Calculations on spinel Y2CdS4 [Fd-3m] (at 1 GPa) with GGA-PBEsol yield a mean electron mass of 0.22 m_e.

With r²SCAN, we obtain for rock-salt RbBr (+1.5% equibiaxial strain in (110)) a mean electron mass of 0.39 m_e.

Calculations on CdZnSi2O6 [R3] (+3% uniaxial strain along [1-100]) with GGA-PBE yield a mean electron mass of 0.31 m_e.

Calculations on HgZn₂S₃ [P3m1] with GGA-PBEsol yield a mean electron mass of 0.10 m_e.

Calculations on a sheet of VReSe4 with LDA yield a mean electron mass of 0.63 m_e.

Calculations on Zn₄GeSiO₈ [I4̄] (+0.75% axial strain in the [001] direction) with GGA-PBEsol yield a mean electron mass of 0.29 m_e.

With GGA-PBE, we obtain for ScAlN₂ [R3̄m] a mean electron mass of 0.36 m_e.

Calculations on 1T-HfS₂ (+1% axial strain in the [11̄00] direction) with GLLB-SC (remark: doubtful) yield a mean electron mass of 0.62 m_e.

With GGA-PBE, we obtain for MgZn₇S₈ [P3m1] (biaxially strained by +3% in the (0001) plane, cell otherwise fixed) a mean electron mass of 0.17 m_e.

With r²SCAN, we obtain for HfSnS₄ [Cm] a mean electron mass of 0.43 m_e.

Calculations on Hf₂ZrSiO₈ [C222] with LAK yield a mean electron mass of 0.86 m_e.

Calculations on Ba₃HfTi₂O₉ [P4/mmm] with PBE+U yield a mean electron mass of 0.73 m_e.